First-principles data

La3MnGa5O14 in P321 | r2SCAN+U and HSE06 | peak electromechanical coupling k² of the shear thickness mode: 1.9 % | maximum effective transverse piezoelectric coefficient e_31,f: 0.60 C/m2 | maximum energy harvesting figure of merit: 2.3 GPa